With r²SCAN+U+rVV10, we obtain for orthorhombic TiGaCs$_2$I$_6$ (space group Immm, no. 71) a n(Cs 5p) per atom summed over filled states of 6.0, a normalized first moment of the occupied Cs 5p projected density of states about the VBM of -7.96 eV, a n(Ga 4s) per atom summed over filled states of 1.9, a normalized first moment of the occupied Ga 4s projected density of states about the VBM of -3.43 eV, a n(Ga 4p) per atom summed over filled states of 1.2 and a n(Ti 3d) per atom summed over filled states of 2.6.
Calculations on delta-Al$_3$Ni$_2$ with DFT-r2SCAN yield a n(Ni 3d) per atom summed over filled states of 8.9, a centre of gravity of the occupied Ni 3d states with respect to the Fermi energy of -2.41 eV, a n(Al 3p) per atom summed over filled states of 2.3 and a centre of gravity of the occupied Al 3p states with respect to the Fermi energy of -3.82 eV.
With r²SCAN+rVV10, we obtain for monoclinic C$_{10}$H$_9$BrO$_3$ (space group P2$_1$, no. 4) a n(C 2p) per atom summed over filled states of 2.7, a normalized first moment of the occupied C 2p projected density of states about the VBM of -5.25 eV, a n(H 1s) per atom summed over filled states of 0.7, a normalized first moment of the occupied H 1s projected density of states about the VBM of -5.77 eV, a n(O 2p) per atom summed over filled states of 4.4 and a normalized first moment of the occupied O 2p projected density of states about the VBM of -4.53 eV.
Calculations on trigonal Cd$_2$PbCs$_3$Br$_9$ (space group P$\bar{3}$m1, no. 164) with r²SCAN+rVV10 yield a n(Cs 5p) per atom summed over filled states of 6.0, a normalized first moment of the occupied Cs 5p projected density of states about the VBM of -7.29 eV, a n(Pb 6s) per atom summed over filled states of 1.9, a normalized first moment of the occupied Pb 6s projected density of states about the VBM of -6.52 eV, a n(Pb 6p) per atom summed over filled states of 1.4 and a n(Cd 4d) per atom summed over filled states of 10.
Calculations on triclinic C$_{12}$H$_{17}$Cl$_2$NO$_4$ (space group P$\bar{1}$, no. 2) with r²SCAN+rVV10 yield a n(N 2p) per atom summed over filled states of 3.3, a normalized first moment of the occupied N 2p projected density of states about the VBM of -7.52 eV, a n(Cl 3p) per atom summed over filled states of 5.1 and a normalized first moment of the occupied Cl 3p projected density of states about the VBM of -3.53 eV.
Calculations on triclinic Pt$_3$Ba$_4$O$_9$ (space group P1, no. 1) with DFT-r2SCAN yield a n(Ba 5p) per atom summed over filled states of 5.9, a normalized first moment of the occupied Ba 5p projected density of states about the VBM of -11.90 eV, a n(Pt 5d) per atom summed over filled states of 7.9, a normalized first moment of the occupied Pt 5d projected density of states about the VBM of -3.42 eV, a n(O 2p) per atom summed over filled states of 5.0 and a normalized first moment of the occupied O 2p projected density of states about the VBM of -3.39 eV.
Calculations on KGe2V3O9 (space group P63/mmc) with r²SCAN+U yield a n(V 3d) per atom summed over filled states of 3.1, a normalized first moment of the occupied V 3d projected density of states about the VBM of -2.46 eV, a n(O 2p) per atom summed over filled states of 5.0 and a normalized first moment of the occupied O 2p projected density of states about the VBM of -4.58 eV.
Calculations on monoclinic NbZrLaN$_3$ (space group P2$_1$/m, no. 11) with DFT-r2SCAN yield a n(La 5d) per atom summed over filled states of 1.6, a centre of gravity of the occupied La 5d states with respect to the Fermi energy of -3.39 eV, a n(La 4f) per atom summed over filled states of 0.3, a centre of gravity of the occupied La 4f states with respect to the Fermi energy of -2.47 eV, a n(Zr 4d) per atom summed over filled states of 2.3 and a centre of gravity of the occupied Zr 4d states with respect to the Fermi energy of -3.52 eV.
With DFT-r2SCAN, we obtain for rhombohedral Bi$_2$PbK$_7$B$_{15}$O$_{30}$ (space group R32, no. 155) a n(Bi 6s) per atom summed over filled states of 1.8, a normalized first moment of the occupied Bi 6s projected density of states about the VBM of -8.20 eV, a n(Bi 6p) per atom summed over filled states of 1.2, a normalized first moment of the occupied Bi 6p projected density of states about the VBM of -4.74 eV, a n(B 2p) per atom summed over filled states of 1.1 and a normalized first moment of the occupied B 2p projected density of states about the VBM of -5.95 eV.
Calculations on monoclinic Mn$_3$K$_2$F$_8$ (space group C2/m, no. 12) with r²SCAN+U yield a n(K 3p) per atom summed over filled states of 6.0, a normalized first moment of the occupied K 3p projected density of states about the VBM of -12.23 eV, a n(Mn 3d) per atom summed over filled states of 5.1, a normalized first moment of the occupied Mn 3d projected density of states about the VBM of -2.07 eV, a n(F 2p) per atom summed over filled states of 5.7 and a normalized first moment of the occupied F 2p projected density of states about the VBM of -4.39 eV.
Calculations on LiUSb2S6 (space group P21/c) with r²SCAN+rVV10 yield a n(U 6d) per atom summed over filled states of 2.6, a n(U 5f) per atom summed over filled states of 2.8, a normalized first moment of the occupied U 5f projected density of states about the VBM of -0.81 eV, a n(Sb 5s) per atom summed over filled states of 1.9, a normalized first moment of the occupied Sb 5s projected density of states about the VBM of -7.89 eV and a n(Sb 5p) per atom summed over filled states of 2.3.
Calculations on 2H-VSe2 (space group P63/mmc) with r²SCAN+rVV10 yield a n(V 3d) per atom summed over filled states of 3.8, a normalized first moment of the occupied V 3d projected density of states about the VBM of -2.18 eV, a n(Se 4p) per atom summed over filled states of 4.4 and a normalized first moment of the occupied Se 4p projected density of states about the VBM of -3.04 eV.
Calculations on orthorhombic MnP$_4$O$_{12}$ (space group Pbcn, no. 60) with r²SCAN+U yield a n(Mn 3d) per atom summed over filled states of 4.7, a normalized first moment of the occupied Mn 3d projected density of states about the VBM of -4.50 eV, a n(P 3p) per atom summed over filled states of 1.1, a normalized first moment of the occupied P 3p projected density of states about the VBM of -5.92 eV, a n(O 2p) per atom summed over filled states of 5.0 and a normalized first moment of the occupied O 2p projected density of states about the VBM of -3.26 eV.
Calculations on orthorhombic Al$_5$InSc$_2$ (space group Amm2, no. 38) with DFT-r2SCAN yield a n(Al 3p) per atom summed over filled states of 2.2 and a centre of gravity of the occupied Al 3p states with respect to the Fermi energy of -3.65 eV.
With r²SCAN+U, we obtain for monoclinic Pu$_3$U$_2$O$_{10}$ (space group C2/m, no. 12) a n(Pu 5f) per atom summed over filled states of 4.8, a normalized first moment of the occupied Pu 5f projected density of states about the VBM of -2.61 eV, a n(O 2p) per atom summed over filled states of 4.7 and a normalized first moment of the occupied O 2p projected density of states about the VBM of -4.26 eV.
With DFT-r2SCAN, we obtain for LaZn9Ga3 (space group C2/m) a n(La 5d) per atom summed over filled states of 3.0, a centre of gravity of the occupied La 5d states with respect to the Fermi energy of -2.50 eV, a n(La 4f) per atom summed over filled states of 0.2, a centre of gravity of the occupied La 4f states with respect to the Fermi energy of -1.51 eV, a n(Zn 3d) per atom summed over filled states of 10 and a centre of gravity of the occupied Zn 3d states with respect to the Fermi energy of -7.90 eV.
With DFT-r2SCAN, we obtain for Y3Ga4Al2 (space group C2/m) a n(Al 3p) per atom summed over filled states of 2.2 and a centre of gravity of the occupied Al 3p states with respect to the Fermi energy of -2.80 eV.
Calculations on monoclinic BiNa$_4$KO$_5$ (space group C2/m, no. 12) with DFT-r2SCAN yield a n(O 2p) per atom summed over filled states of 5.2 and a normalized first moment of the occupied O 2p projected density of states about the VBM of -1.12 eV.
Calculations on tetragonal Cr$_2$VSi (space group P4$_2$/mmc, no. 131) with DFT-r2SCAN yield a n(V 3d) per atom summed over filled states of 4.1, a centre of gravity of the occupied V 3d states with respect to the Fermi energy of -2.11 eV, a n(Cr 3d) per atom summed over filled states of 5.3, a centre of gravity of the occupied Cr 3d states with respect to the Fermi energy of -2.24 eV, a n(Si 3p) per atom summed over filled states of 3.0 and a centre of gravity of the occupied Si 3p states with respect to the Fermi energy of -4.18 eV.
Calculations on orthorhombic PuAuTlTe$_3$ (space group Cmcm, no. 63) with r²SCAN+rVV10 yield a n(Pu 5f) per atom summed over filled states of 5.3, a normalized first moment of the occupied Pu 5f projected density of states about the VBM of -1.32 eV, a n(Te 5s) per atom summed over filled states of 1.7, a normalized first moment of the occupied Te 5s projected density of states about the VBM of -10.90 eV, a n(Te 5p) per atom summed over filled states of 4.2 and a normalized first moment of the occupied Te 5p projected density of states about the VBM of -2.29 eV.
With r²SCAN+rVV10, we obtain for monoclinic Pt$_3$Ta$_4$S$_{16}$ (space group C2/m, no. 12) a n(Pt 5d) per atom summed over filled states of 8.2, a centre of gravity of the occupied Pt 5d states with respect to the Fermi energy of -4.69 eV, a n(Ta 5d) per atom summed over filled states of 3.6, a n(S 3p) per atom summed over filled states of 4.4 and a centre of gravity of the occupied S 3p states with respect to the Fermi energy of -3.70 eV.
With DFT-r2SCAN, we obtain for trigonal GaMnCrN (space group P$\bar{3}$m1, no. 164) a n(Cr 3d) per atom summed over filled states of 4.8, a centre of gravity of the occupied Cr 3d states with respect to the Fermi energy of -2.75 eV, a n(Mn 3d) per atom summed over filled states of 5.5, a centre of gravity of the occupied Mn 3d states with respect to the Fermi energy of -3.28 eV, a n(Ga 4s) per atom summed over filled states of 1.1 and a centre of gravity of the occupied Ga 4s states with respect to the Fermi energy of -7.07 eV.
With DFT-r2SCAN, we obtain for orthorhombic CuNi$_2$Ba$_2$ (space group Immm, no. 71) a n(Ba 5p) per atom summed over filled states of 6.0, a centre of gravity of the occupied Ba 5p states with respect to the Fermi energy of -13.89 eV, a n(Ni 3d) per atom summed over filled states of 9.1, a centre of gravity of the occupied Ni 3d states with respect to the Fermi energy of -1.36 eV, a n(Cu 3d) per atom summed over filled states of 9.8 and a centre of gravity of the occupied Cu 3d states with respect to the Fermi energy of -2.85 eV.
With DFT-r2SCAN, we obtain for NbPdAuZn (space group P4mm) a n(Zn 3d) per atom summed over filled states of 10 and a centre of gravity of the occupied Zn 3d states with respect to the Fermi energy of -7.74 eV.
Calculations on Sc3RuPt2Ga3 (space group P-62m) with DFT-r2SCAN yield a n(Ga 4s) per atom summed over filled states of 1.2, a centre of gravity of the occupied Ga 4s states with respect to the Fermi energy of -6.76 eV, a n(Ga 4p) per atom summed over filled states of 2.3 and a centre of gravity of the occupied Ga 4p states with respect to the Fermi energy of -2.92 eV.
Calculations on orthorhombic cobalt hydrogencyanamide (CoC$_2$N$_4$H$_2$) (space group Pnnm, no. 58) with DFT-r2SCAN yield a n(H 1s) per atom summed over filled states of 0.5 and a normalized first moment of the occupied H 1s projected density of states about the VBM of -9.32 eV.
Calculations on LaNi2Al9 (space group I41/amd) with DFT-r2SCAN yield a n(La 5d) per atom summed over filled states of 2.4, a centre of gravity of the occupied La 5d states with respect to the Fermi energy of -2.76 eV, a n(La 4f) per atom summed over filled states of 0.2, a centre of gravity of the occupied La 4f states with respect to the Fermi energy of -1.38 eV, a n(Ni 3d) per atom summed over filled states of 8.9 and a centre of gravity of the occupied Ni 3d states with respect to the Fermi energy of -2.72 eV.
Calculations on orthorhombic Ni$_{10}$ZrHf (space group Pmmm, no. 47) with DFT-r2SCAN yield a n(Hf 5d) per atom summed over filled states of 3.0, a centre of gravity of the occupied Hf 5d states with respect to the Fermi energy of -3.01 eV, a n(Zr 4d) per atom summed over filled states of 3.1, a centre of gravity of the occupied Zr 4d states with respect to the Fermi energy of -2.87 eV, a n(Ni 3d) per atom summed over filled states of 8.8 and a centre of gravity of the occupied Ni 3d states with respect to the Fermi energy of -2.22 eV.
With DFT-r2SCAN, we obtain for Ag3BO3 (space group R-3c) a n(Ag 4d) per atom summed over filled states of 9.8, a normalized first moment of the occupied Ag 4d projected density of states about the VBM of -2.74 eV, a n(B 2p) per atom summed over filled states of 1.1, a normalized first moment of the occupied B 2p projected density of states about the VBM of -5.43 eV, a n(O 2p) per atom summed over filled states of 5.0 and a normalized first moment of the occupied O 2p projected density of states about the VBM of -4.04 eV.
With DFT-r2SCAN, we obtain for Lu4PuN5 (space group I4/mmm) a n(Pu 5f) per atom summed over filled states of 5.1, a centre of gravity of the occupied Pu 5f states with respect to the Fermi energy of -0.98 eV, a n(N 2p) per atom summed over filled states of 4.1 and a centre of gravity of the occupied N 2p states with respect to the Fermi energy of -3.24 eV.
Calculations on rhombohedral CuCsH$_2$ (space group R$\bar{3}$m, no. 166) with DFT-r2SCAN yield a n(Cs 5p) per atom summed over filled states of 6.0, a normalized first moment of the occupied Cs 5p projected density of states about the VBM of -10.16 eV, a n(Cu 3d) per atom summed over filled states of 9.8, a normalized first moment of the occupied Cu 3d projected density of states about the VBM of -2.02 eV, a n(H 1s) per atom summed over filled states of 1.5 and a normalized first moment of the occupied H 1s projected density of states about the VBM of -4.04 eV.
With r²SCAN+U, we obtain for monoclinic Sr$_2$FeCO$_3$F$_5$ (space group P2$_1$/c, no. 14) a n(F 2p) per atom summed over filled states of 5.7 and a normalized first moment of the occupied F 2p projected density of states about the VBM of -3.34 eV.